Relaxed structures from a DFT study of Al(N(CH3)2)I2 adsorbed on Al/Cu-terminated η2-CuAl(001) (axes b < c < a)

They can include metastable forms and reference structures, such as a clean host or a free molecule. Learned potentials proposed many of the starting structures, and made any amorphous part.

A slab (Al61C2Cu55H6I2N), relaxed in rev-vdW-DF2 with the first 80 atoms held:
127
Lattice="11.861 0 0 -5.7262 10.3872 0 0 0 27.5" pbc="T T F"
Al 3.222 1.439 6
Cu 5.719 1.651 6.026
Al -0.295 3.516 6
Cu 2.202 3.728 6.026
Al 8.048 5.594 6
Cu -1.315 5.806 6.026
Al 4.531 7.671 6
Cu 7.028 7.883 6.026
Al 1.013 9.749 6
Cu 3.511 9.961 6.026
Al 8.217 1.863 6.053
Al 4.699 3.94 6.053
Al 1.182 6.018 6.053
Al -2.335 8.095 6.053
Al 6.008 10.173 6.053
Cu 1.074 1.818 7.314
Cu 9.417 3.895 7.314
Cu 5.9 5.973 7.314
Cu 2.382 8.05 7.314
Cu -1.135 10.128 7.314
Cu 10.333 1.429 7.399
Cu 6.815 3.507 7.399
Cu 3.298 5.584 7.399
Cu -0.219 7.662 7.399
Cu -3.737 9.739 7.399
Al 5.745 1.694 8.638
Al 2.228 3.772 8.638
Al -1.29 5.849 8.638
Al 7.054 7.926 8.638
Al 3.536 10.004 8.638
Al 2.954 0.985 8.86
Al -0.563 3.063 8.86
Al 7.78 5.14 8.86
Al 4.263 7.217 8.86
Al 0.745 9.295 8.86
Al 0.163 0.276 9.083
Al 8.507 2.353 9.083
Al 4.989 4.431 9.083
Al 1.472 6.508 9.083
Al -2.046 8.586 9.083
Cu 7.436 0.541 10.321
Cu 3.919 2.618 10.321
Cu 0.401 4.696 10.321
Cu -3.116 6.773 10.321
Cu 5.227 8.851 10.321
Cu 4.834 0.152 10.406
Cu 1.317 2.229 10.406
Cu -2.201 4.307 10.406
Cu 6.143 6.384 10.406
Cu 2.625 8.462 10.406
Al 9.552 0.107 11.668
Cu 0.189 0.319 11.694
Al 2.686 0.531 11.72
Al 6.035 2.185 11.668
Cu 8.532 2.397 11.694
Al -0.832 2.608 11.72
Al 2.517 4.262 11.668
Cu 5.015 4.474 11.694
Al 7.512 4.686 11.72
Al -1 6.34 11.668
Cu 1.497 6.551 11.694
Al 3.995 6.763 11.72
Al -4.518 8.417 11.668
Cu -2.02 8.629 11.694
Al 0.477 8.841 11.72
Cu 7.404 0.486 12.982
Cu 3.886 2.564 12.982
Cu 0.369 4.641 12.982
Cu -3.148 6.718 12.982
Cu 5.195 8.796 12.982
Cu 4.802 0.097 13.067
Cu 1.284 2.175 13.067
Cu -2.233 4.252 13.067
Cu 6.111 6.33 13.067
Cu 2.593 8.407 13.067
Al 0.214 0.362 14.305
Al 8.557 2.44 14.305
Al 5.04 4.517 14.305
Al 1.523 6.595 14.305
Al -1.995 8.672 14.305
Al 5.793 1.765 14.535
Al 2.263 3.835 14.544
Al -1.248 5.922 14.536
Al 7.096 7.982 14.547
Al 3.552 10.058 14.57
Al 7.829 5.178 14.741
Al 4.291 7.259 14.736
Al 0.747 9.351 14.729
Al 2.988 1.041 14.76
Al -0.533 3.117 14.758
Cu 3.224 5.455 16.041
Cu 10.254 1.292 16.085
Cu 6.73 3.384 16.07
Cu -0.287 7.525 16.076
Cu -3.816 9.601 16.073
Cu 7.728 0.992 16.22
Cu 4.19 3.075 16.195
Cu 0.678 5.163 16.202
Cu -2.868 7.235 16.194
Cu 5.488 9.305 16.15
Al 0.62 1.037 17.065
Al 8.94 3.11 17.095
Al 5.419 5.19 17.148
Al 1.949 7.27 17.138
Al -1.602 9.32 17.109
Cu 7.862 5.327 17.238
Cu 4.376 7.392 17.213
Cu 0.867 9.457 17.21
Cu 3.065 1.158 17.264
Al 5.54 1.314 17.312
Cu -0.46 3.248 17.254
Al 2.023 3.422 17.346
Al -1.522 5.493 17.316
Al 6.848 7.609 17.483
Al 3.372 9.721 17.543
H 11.296 0.44 19.489
Al 4.436 7.952 19.496
N 3.7 9.8 19.537
H 9.882 1.478 19.807
C 10.328 0.488 20.006
H 1.715 9.139 19.979
H 7.692 0.514 20.107
I 7.061 8.193 20.215
C 2.426 9.915 20.294
H 10.515 0.393 21.089
I 3.325 6.447 21.23
H 2.611 9.801 21.375

A slab (Al61C2Cu55H6I2N), relaxed in rev-vdW-DF2 with the first 80 atoms held:
127
Lattice="11.861 0 0 -5.7262 10.3872 0 0 0 27.5" pbc="T T F"
Al 3.222 1.439 6
Cu 5.719 1.651 6.026
Al -0.295 3.516 6
Cu 2.202 3.728 6.026
Al 8.048 5.594 6
Cu -1.315 5.806 6.026
Al 4.531 7.671 6
Cu 7.028 7.883 6.026
Al 1.013 9.749 6
Cu 3.511 9.961 6.026
Al 8.217 1.863 6.053
Al 4.699 3.94 6.053
Al 1.182 6.018 6.053
Al -2.335 8.095 6.053
Al 6.008 10.173 6.053
Cu 1.074 1.818 7.314
Cu 9.417 3.895 7.314
Cu 5.9 5.973 7.314
Cu 2.382 8.05 7.314
Cu -1.135 10.128 7.314
Cu 10.333 1.429 7.399
Cu 6.815 3.507 7.399
Cu 3.298 5.584 7.399
Cu -0.219 7.662 7.399
Cu -3.737 9.739 7.399
Al 5.745 1.694 8.638
Al 2.228 3.772 8.638
Al -1.29 5.849 8.638
Al 7.054 7.926 8.638
Al 3.536 10.004 8.638
Al 2.954 0.985 8.86
Al -0.563 3.063 8.86
Al 7.78 5.14 8.86
Al 4.263 7.217 8.86
Al 0.745 9.295 8.86
Al 0.163 0.276 9.083
Al 8.507 2.353 9.083
Al 4.989 4.431 9.083
Al 1.472 6.508 9.083
Al -2.046 8.586 9.083
Cu 7.436 0.541 10.321
Cu 3.919 2.618 10.321
Cu 0.401 4.696 10.321
Cu -3.116 6.773 10.321
Cu 5.227 8.851 10.321
Cu 4.834 0.152 10.406
Cu 1.317 2.229 10.406
Cu -2.201 4.307 10.406
Cu 6.143 6.384 10.406
Cu 2.625 8.462 10.406
Al 9.552 0.107 11.668
Cu 0.189 0.319 11.694
Al 2.686 0.531 11.72
Al 6.035 2.185 11.668
Cu 8.532 2.397 11.694
Al -0.832 2.608 11.72
Al 2.517 4.262 11.668
Cu 5.015 4.474 11.694
Al 7.512 4.686 11.72
Al -1 6.34 11.668
Cu 1.497 6.551 11.694
Al 3.995 6.763 11.72
Al -4.518 8.417 11.668
Cu -2.02 8.629 11.694
Al 0.477 8.841 11.72
Cu 7.404 0.486 12.982
Cu 3.886 2.564 12.982
Cu 0.369 4.641 12.982
Cu -3.148 6.718 12.982
Cu 5.195 8.796 12.982
Cu 4.802 0.097 13.067
Cu 1.284 2.175 13.067
Cu -2.233 4.252 13.067
Cu 6.111 6.33 13.067
Cu 2.593 8.407 13.067
Al 0.214 0.362 14.305
Al 8.557 2.44 14.305
Al 5.04 4.517 14.305
Al 1.523 6.595 14.305
Al -1.995 8.672 14.305
Al 5.788 1.75 14.546
Al -1.242 5.919 14.535
Al 7.089 7.989 14.544
Al 3.578 10.077 14.536
Al 2.244 3.826 14.569
Al 2.982 1.027 14.737
Al -0.562 3.118 14.729
Al 0.794 9.333 14.741
Al 7.814 5.195 14.76
Al 4.293 7.272 14.757
Cu -3.811 9.61 16.04
Cu 10.265 1.293 16.075
Cu 4.179 3.072 16.15
Cu 6.736 3.369 16.073
Cu 3.219 5.447 16.085
Cu -0.305 7.539 16.07
Cu 7.684 1.003 16.194
Cu 0.693 5.147 16.22
Cu -2.845 7.23 16.195
Cu 5.504 9.318 16.202
Al 0.64 1.037 17.137
Al 8.95 3.088 17.109
Al 5.446 5.192 17.065
Al 1.905 7.265 17.095
Al -1.616 9.345 17.148
Cu 3.067 1.16 17.215
Cu -0.442 3.225 17.209
Cu 0.827 9.482 17.238
Cu 7.891 5.313 17.264
Al -1.495 5.469 17.312
Cu 4.366 7.403 17.254
Al 6.849 7.577 17.346
Al 3.304 9.648 17.316
Al 5.539 1.377 17.484
Al 2.063 3.489 17.543
Al 3.121 1.722 19.499
N 2.389 3.571 19.536
H 4.261 4.595 19.489
H 2.849 5.636 19.803
H 0.402 2.914 19.976
C 3.292 4.645 20.005
H 0.657 4.676 20.105
I 5.748 1.959 20.216
C 1.114 3.689 20.293
H 3.476 4.553 21.089
I 2.009 0.222 21.236
H 1.298 3.574 21.373

A slab (Al61C2Cu55H6I2N), relaxed in rev-vdW-DF2 with the first 80 atoms held:
127
Lattice="11.861 0 0 -5.7262 10.3872 0 0 0 27.5" pbc="T T F"
Al 3.222 1.439 6
Cu 5.719 1.651 6.026
Al -0.295 3.516 6
Cu 2.202 3.728 6.026
Al 8.048 5.594 6
Cu -1.315 5.806 6.026
Al 4.531 7.671 6
Cu 7.028 7.883 6.026
Al 1.013 9.749 6
Cu 3.511 9.961 6.026
Al 8.217 1.863 6.053
Al 4.699 3.94 6.053
Al 1.182 6.018 6.053
Al -2.335 8.095 6.053
Al 6.008 10.173 6.053
Cu 1.074 1.818 7.314
Cu 9.417 3.895 7.314
Cu 5.9 5.973 7.314
Cu 2.382 8.05 7.314
Cu -1.135 10.128 7.314
Cu 10.333 1.429 7.399
Cu 6.815 3.507 7.399
Cu 3.298 5.584 7.399
Cu -0.219 7.662 7.399
Cu -3.737 9.739 7.399
Al 5.745 1.694 8.638
Al 2.228 3.772 8.638
Al -1.29 5.849 8.638
Al 7.054 7.926 8.638
Al 3.536 10.004 8.638
Al 2.954 0.985 8.86
Al -0.563 3.063 8.86
Al 7.78 5.14 8.86
Al 4.263 7.217 8.86
Al 0.745 9.295 8.86
Al 0.163 0.276 9.083
Al 8.507 2.353 9.083
Al 4.989 4.431 9.083
Al 1.472 6.508 9.083
Al -2.046 8.586 9.083
Cu 7.436 0.541 10.321
Cu 3.919 2.618 10.321
Cu 0.401 4.696 10.321
Cu -3.116 6.773 10.321
Cu 5.227 8.851 10.321
Cu 4.834 0.152 10.406
Cu 1.317 2.229 10.406
Cu -2.201 4.307 10.406
Cu 6.143 6.384 10.406
Cu 2.625 8.462 10.406
Al 9.552 0.107 11.668
Cu 0.189 0.319 11.694
Al 2.686 0.531 11.72
Al 6.035 2.185 11.668
Cu 8.532 2.397 11.694
Al -0.832 2.608 11.72
Al 2.517 4.262 11.668
Cu 5.015 4.474 11.694
Al 7.512 4.686 11.72
Al -1 6.34 11.668
Cu 1.497 6.551 11.694
Al 3.995 6.763 11.72
Al -4.518 8.417 11.668
Cu -2.02 8.629 11.694
Al 0.477 8.841 11.72
Cu 7.404 0.486 12.982
Cu 3.886 2.564 12.982
Cu 0.369 4.641 12.982
Cu -3.148 6.718 12.982
Cu 5.195 8.796 12.982
Cu 4.802 0.097 13.067
Cu 1.284 2.175 13.067
Cu -2.233 4.252 13.067
Cu 6.111 6.33 13.067
Cu 2.593 8.407 13.067
Al 0.214 0.362 14.305
Al 8.557 2.44 14.305
Al 5.04 4.517 14.305
Al 1.523 6.595 14.305
Al -1.995 8.672 14.305
Al 5.789 1.764 14.534
Al 2.262 3.836 14.538
Al -1.254 5.925 14.531
Al 3.569 10.094 14.509
Al 7.091 7.955 14.574
Al 7.825 5.16 14.719
Al 4.269 7.276 14.748
Al 2.989 1.035 14.759
Al -0.533 3.116 14.762
Al 0.781 9.353 14.759
Cu 10.242 1.29 16.085
Cu 6.705 3.388 16.079
Cu 3.239 5.438 16.051
Cu -0.291 7.525 16.068
Cu 5.502 9.274 16.13
Cu -3.825 9.601 16.085
Cu 7.698 0.985 16.192
Cu 4.178 3.068 16.168
Cu 0.661 5.143 16.186
Cu -2.869 7.243 16.21
Al 0.604 1.041 17.063
Al 8.911 3.099 17.106
Al 1.912 7.209 17.148
Al -1.605 9.322 17.105
Cu 7.831 5.328 17.189
Cu 4.357 7.375 17.228
Cu 3.055 1.158 17.262
Al 5.527 1.322 17.321
Cu -0.481 3.239 17.266
Al 2.016 3.42 17.34
Al -1.545 5.48 17.299
Cu 0.855 9.447 17.263
Al 3.324 9.601 17.309
Al 5.368 5.109 17.378
Al 6.861 7.61 17.536
H 6.03 9.953 19.41
Al 4.882 7.295 19.53
N 6.761 7.952 19.519
H -4.063 9.812 19.67
C -5.045 9.377 19.925
H 7.777 6.147 20.016
I 4.983 4.646 20.143
H -3.081 7.621 20.12
C 7.773 7.206 20.305
H -5.214 9.477 21.01
H 7.554 7.283 21.384
I 3.531 8.429 21.371
